ZrO2:Al (Pca2₁, 6.25% cation-site substitution, 1.56% of O sites vacant for charge balance) (mechanically free, single Zr30Al2O63 SQS, monodomain, long axis as 1, polarization as 3, sign of P taken from the fluorite reference) was studied in r2SCAN+rVV10 (remark: not checked against measurements), where its piezoelectric tensor element e31 equals -1.21 C/m², its piezoelectric tensor element e32 equals -2.07 C/m², its piezoelectric tensor element e15 equals -0.14 C/m² and its piezoelectric tensor element e24 equals 1.05 C/m².
Within one-shot HSE06 on r2SCAN+rVV10 orbitals and geometries, a freestanding (-111)-oriented monoclinic ZrO2 (P21/c) thin film with a thickness of 5 cation layers (44 Å² surface cell, 4 O swapped for NH on each of the top and bottom faces) (remark: not checked against measurements; sensitive to the arrangement of H; the k-mesh can miss a band edge) is found to have a VBM depth below the mean vacuum level of the two faces of 5.45 eV, a χ (mean of both faces) of 0.81 eV and a theoretical VBM–CBM gap (counting any surface states) of 4.6 eV.